First-principles data

compound & space group & system & theory & remark & result & measured \\
\hline
Mg$_{6}$HgSn & P4/mmm, no. 123 & neutral vacancy on the Hg sublattice (V$_{Hg}$), 32-atom cell & r2SCAN meta-GGA & - & density of states within about 0.4 eV of the Fermi level 0.364 states/eV per atom & - \\
Co$_{3}$NiGeSi$_{3}$ & Pm, no. 6 & - & DFT (PBEsol) & - & density of states within about 0.4 eV of the Fermi level 0.458 states/eV per atom & - \\
antifluorite potassium oxide & - & Cl dopant on an O site (Cl$_{O}$), 1 in 8 & r2SCAN meta-GGA & - & lattice constant a 6.563 Å; mean distance from the doped site to its 8 nearest neighbours 3.101 Å; change in volume per atom 9.271 % & - \\
InGa$_{4}$AlN$_{6}$ & P3m1, no. 156 & neutral vacancy on the Ga sublattice (V$_{Ga}$) (site 4 of 4), 36-atom cell & DFT (PBEsol) & doubtful: the moment doesn't fit the electron count, so bands are partly filled on this k-mesh & net spin moment of the cell 2.125 μB; largest spin moment on one atom 0.540 μB & - \\
CsCl-type TiZn & - & (1 1 0) slab, 6.6 Å film & DFT (PBE) & doubtful: it includes the strain energy of another functional's geometry & surface energy 2.14 J/m² & - \\
pyrite iridium disulfide & - & (0 0 1) slab, 5.7 Å film & DFT (PBE) & - & density of states within about 0.2 eV of the Fermi level 0.909 states/eV per atom & - \\
cubic zirconium oxysulfide & - & Se dopant on a S site (Se$_{S}$), 1 in 8 & PET-OMat-S (machine-learned potential) & - & substitution energy 0.51 eV & - \\
InGaNSb & P3m1, no. 156 & (11$\bar{2}$0) slab, 7.8 Å film & r2SCAN meta-GGA & - & ionization potential 4.69 eV & - \\
beta-germanium nitride & P6$_{3}$/m, no. 176 & (0001) slab, 7.8 Å film & DFT-LDA & - & calculated band gap 0.60 eV & - \\
SnGe & F-43m & - & DFT (PBEsol) & - & Poisson's ratio (Hill average) 0.253; longitudinal speed of sound in a polycrystal 4.107 km/s; transverse speed of sound in a polycrystal 2.361 km/s; elastic Debye temperature 255.3 K & - \\
A-type yttrium oxide & P$\bar{3}$m1, no. 164 & (11$\bar{2}$0) slab, 9.2 Å film & MACE-MPA-0 (machine-learned potential) & - & surface energy 1.37 J/m² & Y2O3 (cubic, Ia-3): mean surface energy = 1.66 J/m² (surface enthalpy) \\
InGaS$_{2}$Te & Imm2, no. 44 & - & SevenNet-0 (machine-learned potential) & - & energy of formation -0.55 eV per atom & - \\
sinoite (disilicon dinitride oxide) & - & C dopant on a N site (C$_{N}$), 1 in 12 & DFT (PBE) & doubtful & substitution energy 3.51 eV & - \\
delta-molybdenum mononitride & P6$_{3}$mc, no. 186 & neutral vacancy on the N sublattice (V$_{N}$) (site 2 of 2), 32-atom cell, N-rich & DFT (PBEsol) & - & defect formation energy 2.08 eV & - \\
K$_{3}$TeH & Pm$\bar{3}$m, no. 221 & - & PET-MAD-S 1.6 (machine-learned potential) & - & volume 29.9 Å³ per atom & - \\
tetragonal WSi2 & I4/mmm & Nb substituting for W, under +2% of biaxial strain in the (001) plane, 1 in 9 & PET-MAD-S 1.6 (machine-learned potential) & - & substitution energy -0.55 eV & - \\
NbN & P-62m & - & RPBE & doubtful & density of states within about 0.4 eV of the Fermi level 0.147 states/eV per atom & - \\
Nb$_{2}$AsN & Pc, no. 7 & - & PET-MAD-S 1.6 (machine-learned potential) & - & transverse speed of sound in a polycrystal 3.357 km/s; elastic Debye temperature 446.6 K & - \\
PtNiGe & Pmmn, no. 59 & - & MACE-MPA-0 (machine-learned potential) & without LO-TO splitting & top optical phonon 251 cm⁻¹ & - \\
Ti$_{2}$CuAl & Pmmm, no. 47 & (1 1 0) slab, 9.2 Å film & rev-vdW-DF2 & - & calculated band gap 0.00 eV & - \\
MgTe & Fm-3m & (001) surface, 9.0 Å film & DFT (PBE) & - & surface energy 0.26 J/m² & - \\
Al2O3 & - & (0001) film, about 9 Å thick & SCAN & - & calculated band gap 5.60 eV & - \\
HfSeTe & P3m1, no. 156 & Br dopant on a Se site (Br$_{Se}$), 1 in 9 & PBE+D3(BJ) & - & substitution energy -0.03 eV & - \\
gray tin (tin) & - & (1 1 0) slab, 9.4 Å film, hydrogen-capped & PBEsol+D3(BJ) & doubtful: it includes the strain energy of another functional's geometry & surface energy relative to the bulk and H2 molecules 0.593 J/m² & - \\
HfO2 & P42/nmc & (100) surface, 9.0 Å film & PW91 & doubtful: it includes the strain energy of another functional's geometry & surface energy 1.53 J/m² & - \\
CoCu & P$\bar{6}$m2, no. 187 & (11$\bar{2}$0) slab, 7.5 Å film & DFT (PBE) & - & work function 4.43 eV & - \\
hexagonal GaTe & P63/mmc & sheet, 2 layers & DFT-LDA & - & cleavage energy 0.15 J/m² & - \\
sphalerite (zinc sulfide) & - & - & DFT-LDA & - & calculated band gap 2.01 eV & band gap = 3.6 eV (β, 0 K) \\
HfTi$_{3}$N$_{4}$ & C2/m, no. 12 & (0 1 0) slab, 6.1 Å film & r2SCAN meta-GGA & doubtful: it includes the strain energy of another functional's geometry & surface energy 3.02 J/m² & - \\
Zn$_{5}$S$_{3}$Te$_{2}$ & C2, no. 5 & - & DFT (PBEsol) & - & lattice constant a 12.57 Å; lattice constant b 5.635 Å; lattice constant c 8.899 Å & - \\
TiReSi & P31m, no. 157 & Mo dopant on a Re site (Mo$_{Re}$), 1 in 9 & DFT (PBEsol) & - & substitution energy 0.44 eV & - \\
LaPtSb & F$\bar{4}$3m, no. 216 & - & DFT (PBEsol) & - & volume 25.8 Å³ per atom & - \\